{"compound": "AgCuAl", "space_group": "P3m1", "method": "EAM (force field)", "remark": "without LO-TO splitting", "top zone-centre optical mode [1/cm]": 260}
{"compound": "PbSb2Te4", "space_group": "I-4m2", "method": "MACE-MPA-0 (machine-learned potential)", "remark": "without LO-TO splitting", "top zone-centre optical mode [1/cm]": 109}
{"compound": "PtS2", "system": "sheet", "method": "DFT (PBEsol)", "remark": "without LO-TO splitting", "top zone-centre optical mode [1/cm]": 336}
{"compound": "InGaO3", "space_group": "R3c", "method": "PET-OMAD-S (machine-learned potential)", "remark": "without LO-TO splitting", "top zone-centre optical mode [1/cm]": 626}
{"compound": "B1 barium telluride", "method": "DFT (PBEsol)", "remark": "without LO-TO splitting", "top zone-centre optical mode [1/cm]": 96}
{"compound": "In3P2As", "space_group": "Imm2", "method": "PET-OMAD-S+D3(BJ) (machine-learned potential)", "remark": "without LO-TO splitting", "top zone-centre optical mode [1/cm]": 339}
{"compound": "MgAl2HfO6", "space_group": "R32", "method": "MACE-MPA-0 (machine-learned potential)", "remark": "without LO-TO splitting", "top zone-centre optical mode [1/cm]": 741}
{"compound": "cubic vanadium monocarbide", "method": "r2SCAN meta-GGA", "remark": "without LO-TO splitting", "top zone-centre optical mode [1/cm]": 535}